First-principles data

According to rVV10, Ge2Sc2Te5 (P-3m1, #164) (remark: without LO-TO splitting) has a top zone-centre optical mode of 227 1/cm.
According to DFT-r2SCAN, a freestanding sheet of GaTe (under an in-plane biaxial strain of +0.75%) has a theoretical band gap of 1.74 eV.
According to PET-MAD-S 1.6 (machine-learned potential), ScY3P4 (Pm-3m, #221) has a bulk elastic modulus of 83 GPa.
According to PBE+U, Gd3Ni3Sb4 (Fdd2) has a length of lattice vector a of 13.49 Å, a b of 13.51 Å and a cell parameter along the c axis of 9.547 Å.